- hydrogenated amorphous silicon carbonitride (SiCN:H) with 39% H (modelled as Si36N22C28H54), reaction Si-N + H2S → Si-SH + H-N of one molecule with one Si-N bond, at one 1.79 Å bond picked for a low product, with the attacked Si bonded to 4 N, and the leaving N to 3 Si at angles of 112° and 127° to the bond, before the molecule comes: r2SCAN+rVV10 (remark: the glass is a bond-switching model) attacked-Si Bader charge 3.08 e, partial charge (Bader) on the leaving N -2.32 e
- SiO2 in non-crystalline form, reaction Si-O + CH3OH → Si-OCH3 + H-O of one molecule with one Si-O bond, at the saddle point for breaking one 1.64 Å bond between the attacked Si (bonded to 4 O) and the leaving O (bonded to 2 Si, bond angle 128°), selected for its low transition state: r2SCAN+rVV10 (remark: a learned potential made the glass) attacked-Si Bader charge 3.26 e, partial charge (Bader) on the leaving O -1.54 e, Bader charge on the O atom of the molecule -1.36 e, atoms-in-molecules (AIM) net charge of the transferred hydrogen 0.66 e
- PSG with a 1:8 P:Si atomic ratio (modeled as Si32P4O74), reaction Si-O + H2O → Si-OH + H-O of one molecule with one Si-O bond, reaction product at one 1.62 Å bond chosen for a low-energy saddle point, where the attacked Si had 4 O neighbours and the leaving O had 2 Si, its other bond lying at 132° to this one: r2SCAN+rVV10 (remark: the glass is a bond-switching model) attacked-Si Bader charge 3.26 e, partial charge (Bader) on the leaving O -1.47 e, Bader charge on the O atom of the molecule -1.47 e, atoms-in-molecules (AIM) net charge of the transferred hydrogen 0.68 e
- amorphous hydrogenated silicon carbide (a-SiC:H) containing 42 at.% hydrogen (Si40C44H60 model), reaction Si-H + HCl → Si-Cl + H2 of one molecule with one Si-H bond, at one 1.49 Å bond picked for a low transition state and for a low product, with the attacked Si bonded to 1 H and 3 C, and the leaving H to 1 Si, at the transition state: r2SCAN+rVV10 (remark: the glass is a bond-switching model) attacked-Si Bader charge 2.72 e, partial charge (Bader) on the leaving H -0.34 e, Bader charge on the Cl atom of the molecule -0.67 e, atoms-in-molecules (AIM) net charge of the transferred hydrogen 0.21 e